CdIn4Sb4S (Cm) | r2SCAN+rVV10 | bulk modulus 47 GPa
PrRh2Zn4 (P42/mnm) | r²SCAN | bulk modulus 115 GPa
Y₂Zn₂Te (P-6m2, No. 187) | r²SCAN | bulk modulus 68 GPa
Ag₁₂Zn₁₁In₁₂WSe₃₆ (Cm, No. 8) | r2SCAN+rVV10 | bulk modulus 57 GPa
Rb₂MgV₂O₇ (P-42₁m, No. 113) | r2SCAN+U | bulk modulus 41 GPa
CrB-type YbSi (Cmcm) | r²SCAN | bulk modulus 68 GPa
CaLa₃₁ (Pm-3m, No. 221) | r²SCAN | bulk modulus 20 GPa
Pd₅Be₄Zn (P4/mmm, No. 123) | r²SCAN | bulk modulus 179 GPa
Eu₂Zn₂P₃ (C2/m, No. 12) | r2SCAN+rVV10 | bulk modulus 70 GPa
Y₁₆SnRu₁₅O₄₈ (P-1, No. 2) | r²SCAN | bulk modulus 201 GPa
La₃InTe₆ (P2₁2₁2, No. 18) | r²SCAN | bulk modulus 47 GPa
Sr₂Pt₄SbAs₂ (I-4m2, No. 119) | r²SCAN | bulk modulus 102 GPa